Calculated properties

## F-for-O substitution in amorphous In-Zn oxide with 1 In to every 3 Zn, EF = EC, with ½F₂ and ½O₂ as reference states
HSE06 (relaxed in HSE06) results
remark: a learned potential made the glass; not checked against measurements; some sites trap no further electrons
σ(E_f) over sites, q = +1: 0.36 eV

## O vacancy in amorphous In–Ga–O with a cation ratio In:Ga of 1:2, electron chemical potential at the CBM, ½O₂ as the reservoir
HSE06 results
remark: a learned potential made the glass; not checked against measurements; some of its traps are shallow in r2SCAN, and may ionise in a larger cell
σ(E_f) over sites, q = 0: 0.40 eV

## nitrogen incorporated in place of oxygen in an amorphous InGaZnO₄ network quenched at 3 kelvin per picosecond, EF = EC, with ½N₂ and ½O₂ as reference states
HSE06 results
remark: a learned potential made the glass; not checked against measurements, and a related check on crystals missed; a single hole may be bound too weakly
σ(E_f) over sites, q = 0: 0.20 eV

## an O vacancy holding two H in amorphous In-Ga-Zn oxide (In:Ga:Zn = 4:1:1), Fermi level at the conduction band minimum, against ½O2 and ½H2
HSE06 results
remark: a learned potential made the glass; not checked against measurements
σ(E_f) over sites, q = +2: 0.33 eV
σ(E_f) over sites, q = 0: 0.41 eV